Simulation summary

ωB97X-D3(BJ) run on gaseous Au(CO)⁻, singlet, anion of: carbonylgold finished: Au Hirshfeld charge = -0.79 e, q_Hirshfeld(CO) = -0.21 e
ωB97X-D3(BJ) run on gaseous AuCl(N2)⁺, doublet, cation of: chloro(dinitrogen)gold finished: Au Hirshfeld charge = 0.52 e, Cl Hirshfeld charge = 0.25 e, Hirshfeld charge on the dinitrogen ligand = 0.23 e, net Hirshfeld spin population at the Au site = 0.20, net Hirshfeld spin population at the Cl site = 0.79, Hirshfeld spin population on the dinitrogen ligand = 0.01